DFT results

With transition-state theory on rev-vdW-DF2//r2SCAN+rVV10, we obtain for the reaction [C5H14NSi]* + MoO2Cl2 → Cl* + [C5H14NSi]MoO2Cl* at a full inhibitor layer of (dimethylamino)trimethylsilane (bound by SiMe3(NMe2) → SiC5H14N* + ½ H2; 2.0 per nm²), less one molecule per cell, on clean Co(0001) (cell footprint 1.47 nm², gas pressure set to 10 Pa) (remark: not checked against measurements; other bonds change too; the product can fall back, so it assumes a further step that takes 1 s; with estimated vibrations) a base-10 logarithm of the per-site net rate in s⁻¹ at 250 °C, assuming no competing reactions of 0.5, a base-10 logarithm of the per-site net rate in s⁻¹ at 400 °C, assuming no competing reactions of 0.4 and a base-10 logarithm of the per-site net rate in s⁻¹ at 550 °C, assuming no competing reactions of 0.3.

With transition-state theory on r2SCAN+rVV10, we obtain for the reaction Hf(NMe2)4 → C8H23HfN4* + H* (by C-H scission; Hf(NMe2)4 = tetrakis(dimethylamido)hafnium) at a full inhibitor layer of hexanethiol (bound by HexSH → C6H13S* + ½ H2; 6.1 per nm²), less one molecule per cell, on clean W(110) (cell footprint 1.48 nm², gas pressure set to 10 Pa) (remark: not checked against measurements; from a constrained structure, not a true saddle; the final products' energy is unknown; the inhibitors move aside, over an unknown barrier; the reference layer relaxed to a lower form; with estimated vibrations) a base-10 logarithm of the per-site net rate in s⁻¹ at 150 °C, assuming no competing reactions of -64.5, a base-10 logarithm of the per-site net rate in s⁻¹ at 250 °C, assuming no competing reactions of -53.5 and a base-10 logarithm of the per-site net rate in s⁻¹ at 350 °C, assuming no competing reactions of -46.0.

With transition-state theory on r2SCAN+rVV10, we obtain for the reaction Hf(NMe2)4 → C8H23HfN4* + H* (by C-H scission; Hf(NMe2)4 = tetrakis(dimethylamido)hafnium) at a full inhibitor layer of hexamethyldisilazane (bound by SiMe3(NHSiMe3) → Si2C6H18N* + ½ H2; 1.9 per nm²), less one molecule per cell, on clean Ru(0001) (cell footprint 1.57 nm², gas pressure set to 10 Pa) (remark: not checked against measurements; other bonds change too; with estimated vibrations) a base-10 logarithm of the per-site net rate in s⁻¹ at 150 °C, assuming no competing reactions of 4.1, a base-10 logarithm of the per-site net rate in s⁻¹ at 250 °C, assuming no competing reactions of 4.1 and a base-10 logarithm of the per-site net rate in s⁻¹ at 350 °C, assuming no competing reactions of 4.0.

Calculations on the reaction NH2* + BuCCH → C6H9* + NH3 (BuCCH = 1-hexyne) on amorphous Si3N4 surface with 4.3 NH2 nm⁻² and 4.3 NH nm⁻² (cell footprint 1.16 nm², gas pressure set to 10 Pa) with transition-state theory on HSE06-D3(BJ)//r2SCAN+rVV10 (remark: r2SCAN+rVV10 missed its lab check on sticking probabilities; its edge-sharing tetrahedra may be unusually reactive; one patch of a glass that a learned potential made; the slab has a lower form; with estimated vibrations) yield a base-10 logarithm of the per-site net rate in s⁻¹ at 150 °C, assuming no competing reactions of -14.5, a base-10 logarithm of the per-site net rate in s⁻¹ at 250 °C, assuming no competing reactions of -12.0, a base-10 logarithm of the per-site net rate in s⁻¹ at 350 °C, assuming no competing reactions of -10.2 and a base-10 logarithm of the per-site net rate in s⁻¹ at 450 °C, assuming no competing reactions of -8.9.

With transition-state theory on HSE06-D3(BJ)//r2SCAN+rVV10, we obtain for the reaction Hf(NMe2)4 → Hf(NMe2)3* + NMe2* (Hf(NMe2)4 = tetrakis(dimethylamido)hafnium) on non-crystalline Ta2O5 with 4.7 surface OH groups per square nanometer (cell footprint 1.27 nm², gas pressure set to 10 Pa) (remark: r2SCAN+rVV10 missed its lab check on sticking probabilities; crowded by its periodic images; one patch of a glass that a learned potential made; the product can fall back, so it assumes a further step that takes 1 s; the slab has a lower form; with estimated vibrations) a base-10 logarithm of the per-site net rate in s⁻¹ at 150 °C, assuming no competing reactions of -2.8, a base-10 logarithm of the per-site net rate in s⁻¹ at 250 °C, assuming no competing reactions of -2.5, a base-10 logarithm of the per-site net rate in s⁻¹ at 350 °C, assuming no competing reactions of -4.6 and a base-10 logarithm of the per-site net rate in s⁻¹ at 450 °C, assuming no competing reactions of -6.7.

Calculations on the reaction O-H* + MoO2Cl2 → O-MoO2Cl* + HCl at a full inhibitor layer of hexamethyldisilazane (bound by SiMe3(NHSiMe3) + H* → SiC3H9* + SiC3H11N; 2.7 per nm²), less one molecule per cell, on amorphous Al2O3 with 7.2 OH per nm² (1.11 nm² cell, gas at 10 Pa) with transition-state theory on optB88-vdW//r2SCAN+rVV10 (remark: not checked against measurements; one patch of a glass that a learned potential made; the slab has a lower form; with estimated vibrations) yield a base-10 logarithm of the per-site net rate in s⁻¹ at 250 °C, assuming no competing reactions of 0.2, a base-10 logarithm of the per-site net rate in s⁻¹ at 400 °C, assuming no competing reactions of 0.0 and a base-10 logarithm of the per-site net rate in s⁻¹ at 550 °C, assuming no competing reactions of -0.1.

Calculations on the reaction MoCl5 → MoCl4* + Cl* at a full inhibitor layer of butanethiol (bound by BuSH + OH* → C4H9S* + H2O; 2.7 per nm²), less one molecule per cell, on non-crystalline TiO2 with 4.1 surface OH groups per square nanometer (cell footprint 1.46 nm², gas pressure set to 10 Pa) with transition-state theory on optB88-vdW//r2SCAN+rVV10 (remark: not checked against measurements; from a constrained structure, not a true saddle; one patch of a glass that a learned potential made; the product can fall back, so it assumes a further step that takes 1 s; the top may be a constrained point on the way into the layer; with estimated vibrations) yield a base-10 logarithm of the per-site net rate in s⁻¹ at 250 °C, assuming no competing reactions of -2.9, a base-10 logarithm of the per-site net rate in s⁻¹ at 400 °C, assuming no competing reactions of -3.7 and a base-10 logarithm of the per-site net rate in s⁻¹ at 550 °C, assuming no competing reactions of -5.6.

With transition-state theory on HSE06-D3(BJ)//r2SCAN+rVV10, we obtain for the reaction O-H* + Ru(cymene)(chd) → O-Ru(cymene)(chd·H)* (Ru(cymene)(chd) = (1,3-cyclohexadiene)(p-cymene)ruthenium) at a full inhibitor layer of acetic acid (bound by AcOH + OH* → C2H3O2* + H2O; 3.4 per nm²) on non-crystalline SiO2 with 4.1 surface OH groups per square nanometer (cell footprint 1.45 nm², gas pressure set to 10 Pa) (remark: not checked against measurements; a spectator ligand has slipped on or left its metal; no saddle was found; one patch of a glass that a learned potential made; the product can fall back, so it assumes a further step that takes 1 s; the products lie above the transition state; the slab has a lower form; with estimated vibrations) a base-10 logarithm of the per-site net rate in s⁻¹ at 150 °C, assuming no competing reactions of -33.2, a base-10 logarithm of the per-site net rate in s⁻¹ at 250 °C, assuming no competing reactions of -30.0 and a base-10 logarithm of the per-site net rate in s⁻¹ at 350 °C, assuming no competing reactions of -27.8.

With transition-state theory on optB88-vdW//r2SCAN+rVV10, we obtain for the reaction Mo(PhEt)2 → C16H19Mo* + H* (by C-H scission; Mo(PhEt)2 = bis(ethylbenzene)molybdenum) at a full inhibitor layer of aniline (bound by aniline → C6H6N* + ½ H2; 2.6 per nm²), less one molecule per cell, on clean Mo(110) (cell footprint 1.54 nm², gas pressure set to 10 Pa) (remark: not checked against measurements; a spectator ligand has slipped on or left its metal; a structure isn't fully relaxed; with estimated vibrations) a base-10 logarithm of the per-site net rate in s⁻¹ at 150 °C, assuming no competing reactions of 4.2, a base-10 logarithm of the per-site net rate in s⁻¹ at 250 °C, assuming no competing reactions of 4.1 and a base-10 logarithm of the per-site net rate in s⁻¹ at 350 °C, assuming no competing reactions of 4.1.

With transition-state theory on optB88-vdW//r2SCAN+rVV10, we obtain for the reaction O-H* + Hf(MeCp)2Me(OMe) → O-Hf(MeCp)2Me* + MeOH (Hf(MeCp)2Me(OMe) = methoxo(methyl)bis(methylcyclopentadienyl)hafnium) at a full inhibitor layer of aniline (bound by aniline + OH* → C6H6N* + H2O; 4.2 per nm²) on amorphous HfO2 with 6.7 OH per nm² (1.19 nm² cell, gas at 10 Pa) (remark: not checked against measurements; a surface atom is drawn up, over an unknown barrier; from a constrained structure, not a true saddle; one patch of a glass that a learned potential made; the final products' energy is unknown; with estimated vibrations) a base-10 logarithm of the per-site net rate in s⁻¹ at 150 °C, assuming no competing reactions of -34.2, a base-10 logarithm of the per-site net rate in s⁻¹ at 250 °C, assuming no competing reactions of -28.5 and a base-10 logarithm of the per-site net rate in s⁻¹ at 350 °C, assuming no competing reactions of -24.6.

Calculations on the reaction HfI4 → HfI3* + I* at a full inhibitor layer of ethanol (bound by EtOH → C2H5O* + ½ H2; 4.7 per nm²) on clean Cu(111) (cell footprint 1.48 nm², gas pressure set to 10 Pa) with transition-state theory on optB88-vdW//r2SCAN+rVV10 (remark: not checked against measurements; a product has no bond to the surface, and might desorb; from a constrained structure, not a true saddle; includes a rearrangement of the surface; the inhibitors move aside, over an unknown barrier; with estimated vibrations) yield a base-10 logarithm of the per-site net rate in s⁻¹ at 150 °C, assuming no competing reactions of 4.0, a base-10 logarithm of the per-site net rate in s⁻¹ at 250 °C, assuming no competing reactions of 3.9 and a base-10 logarithm of the per-site net rate in s⁻¹ at 350 °C, assuming no competing reactions of 3.9.

Calculations on the reaction [C5H7O2]* + MoF6 → F* + [C5H7O2]MoF5* at a full inhibitor layer of acetylacetone (enol) (bound by Hacac → C5H7O2* + ½ H2; 3.4 per nm²) on bare TiN(100) (1.78 nm² cell, gas at 10 Pa) with transition-state theory on optB88-vdW//r2SCAN+rVV10 (remark: not checked against measurements; each molecule is taken to wait as the bound ion; from a constrained structure, not a true saddle; its electronic state is in doubt; the adsorbed precursor is ionized, so this holds only at about one per cell; the final products' energy is unknown; with estimated vibrations) yield a base-10 logarithm of the per-site net rate in s⁻¹ at 250 °C, assuming no competing reactions of -18.7, a base-10 logarithm of the per-site net rate in s⁻¹ at 400 °C, assuming no competing reactions of -11.9 and a base-10 logarithm of the per-site net rate in s⁻¹ at 550 °C, assuming no competing reactions of -7.9.

With transition-state theory on optB88-vdW//r2SCAN+rVV10, we obtain for the reaction MoCl5 → MoCl4* + Cl* at a full inhibitor layer of acetylacetone (enol) (bound by Hacac + OH* → C5H7O2* + H2O; 3.0 per nm²) on hydroxylated m-ZrO2(-111), bridging OH coverage 4.5 nm⁻² (cell footprint 1.33 nm², gas pressure set to 10 Pa) (remark: not checked against measurements; an unconfirmed saddle; the adsorbed precursor is ionized, so this holds only at about one per cell; the product can fall back, so it assumes a further step that takes 1 s; with estimated vibrations) a base-10 logarithm of the per-site net rate in s⁻¹ at 250 °C, assuming no competing reactions of -17.0, a base-10 logarithm of the per-site net rate in s⁻¹ at 400 °C, assuming no competing reactions of -16.3 and a base-10 logarithm of the per-site net rate in s⁻¹ at 550 °C, assuming no competing reactions of -15.8.

With transition-state theory on ωB97M-V//r2SCAN+rVV10, we obtain for the reaction OH* + EtOH → OEt* + H2O (EtOH = ethanol) on native oxide of tungsten, modeled as amorphous WO3 with 4.1 OH per nm² (cell footprint 1.46 nm², gas pressure set to 10 Pa) (remark: r2SCAN+rVV10 missed its lab check on sticking probabilities; one patch of a glass that a learned potential made) a base-10 logarithm of the per-site net rate in s⁻¹ at 150 °C, assuming no competing reactions of -7.0, a base-10 logarithm of the per-site net rate in s⁻¹ at 250 °C, assuming no competing reactions of -5.7, a base-10 logarithm of the per-site net rate in s⁻¹ at 350 °C, assuming no competing reactions of -4.9 and a base-10 logarithm of the per-site net rate in s⁻¹ at 450 °C, assuming no competing reactions of -4.3.

Calculations on the reaction Ru(tmm)(CO)3 → Ru(tmm)(CO)2* + CO (Ru(tmm)(CO)3 = tricarbonyl(trimethylenemethane)ruthenium) on H-terminated Si(100)-(2×1), one H per surface dimer atom (cell footprint 1.18 nm², gas pressure set to 10 Pa) with transition-state theory on optB88-vdW//r2SCAN+rVV10 (remark: r2SCAN+rVV10 missed its lab check on sticking probabilities; with estimated vibrations) yield a base-10 logarithm of the per-site net rate in s⁻¹ at 150 °C, assuming no competing reactions of -12.7, a base-10 logarithm of the per-site net rate in s⁻¹ at 250 °C, assuming no competing reactions of -10.2, a base-10 logarithm of the per-site net rate in s⁻¹ at 350 °C, assuming no competing reactions of -8.4 and a base-10 logarithm of the per-site net rate in s⁻¹ at 450 °C, assuming no competing reactions of -7.1.